Computed values

* In2S3 (space group I41md): r2SCAN, of the electrons alone, at long wavelengths birefringence magnitude 0.033, refractive index 2.107 [lab value: In2S3 (γ, P-3m1): refractive index 2.84 (300 K, Sb-doped)]
* Sr6Y2Al4O15 (space group No. 5): r2SCANh, of the electrons alone, at long wavelengths birefringence magnitude 0.017, refractive index 1.773
* BaHgS2 (space group No. 26): r2SCANh, of the electrons alone, at long wavelengths birefringence magnitude 0.028, refractive index 2.371
* Fe9Ti7O24 (space group No. 1): HSE06, on the structure from r2SCAN+U, of the electrons alone, at long wavelengths birefringence magnitude 0.250, refractive index 2.402
* Al2BP3O12 (space group No. 176): r2SCANh, of the electrons alone, at long wavelengths birefringence magnitude 0.031, refractive index 1.595
* YAlS3 (space group No. 40): r2SCAN, of the electrons alone, at long wavelengths birefringence magnitude 0.306, refractive index 2.072
* MgMo2O4 (space group Fd-3m): HSE06, on the structure from r2SCAN+U, of the electrons alone, at long wavelengths birefringence magnitude 0.018
* Ag2CdGeS4 (space group No. 31): r2SCANh, of the electrons alone, at long wavelengths birefringence magnitude 0.080, refractive index 2.404
* K3ScSi2O7 (space group P63/mmc): PBE0, of the electrons alone, at long wavelengths birefringence magnitude 0.017, refractive index 1.628
* zinc-blende MgS: r2SCAN, of the electrons alone, at long wavelengths birefringence magnitude 0.000, refractive index 1.939 [lab value: MgS (B1, Fm-3m): refractive index 2.271 (at 589 nm)]
* MnFe3Nb8O24 (space group No. 3): HSE06, on the structure from r2SCAN+U, of the electrons alone, at long wavelengths birefringence magnitude 0.112, refractive index 2.222
* Ca3AgHf3F20 (space group P63/m): HSE06, on the structure from r2SCAN, of the electrons alone, at long wavelengths birefringence magnitude 0.194, refractive index 1.533
* In2BP3O12 (space group P63/m): r2SCANh, of the electrons alone, at long wavelengths birefringence magnitude 0.014, refractive index 1.628
* defect chalcopyrite HgIn2Te4: r2SCAN, of the electrons alone, at long wavelengths birefringence magnitude 0.024, refractive index 3.075
* CdZn3Se4 (space group No. 215): r2SCAN, of the electrons alone, at long wavelengths birefringence magnitude 0.000, refractive index 2.538
* Sc2SnO5 (space group No. 38): r2SCAN, of the electrons alone, at long wavelengths birefringence magnitude 0.056, refractive index 1.968